Computed values

With PET-OMAD-S (machine-learned potential), we obtain for C1 N3 Ti4 in #123 a bulk modulus of 271 GPa.
Calculations on Al1 Cu2 Ga1 O4 in #162 with SevenNet-l3i5 (machine-learned potential) yield a bulk modulus of 158 GPa.
With PET-OMAD-S (machine-learned potential), we obtain for In2AlSbAs2 in Cm a bulk modulus of 53 GPa.
Calculations on Mg1 Se6 Zn5 in #156 with SevenNet-0 (machine-learned potential) yield a bulk modulus of 55 GPa.